{"formula": "InTe-II", "xc": "PET-MAD, harmonic, on a structure that the potential relaxed and DFT didn't", "ω_TO(Γ) [1/cm]": 80.5}
{"formula": "tetragonal TbPO4", "xc": "RPBE", "remark": "the highest polar mode's", "ω_TO(Γ) [1/cm]": 988}